Computed values

r2SCAN predicts that P trapped at a vacancy of Ni in nickel monoaluminide [Pm-3m] (phosphorus with 8 Al and 6 Ni in its coordination shell) has a shortest P-Al distance of 2.55 Å, a shortest P-Ni distance of 2.89 Å and a distance of P from the nearest ideal Ni site (a vacated one) of 0.00 Å.